crystal & system & theory & remark & wave number (harmonic) [cm-1] \\
\hline
α-cristobalite SiO₂(101) with a single-silanol density of 4.9 nm⁻² & gain peak (mostly the O-H stretch of OH bonded to Si) in the infrared difference spectrum (after less before, reacting groups only, field normal to the surface, 20 cm-1 line width) of the step O-MoOCl3* + H2S → O-MoOCl2(SH)* + HCl (earlier: MoOCl4 binds at O-H and loses Cl as HCl), 1.6 nm² supercell & r²SCAN+rVV10 & such values missed their lab check in r2SCAN+rVV10; the product may have lower forms & 3808 \\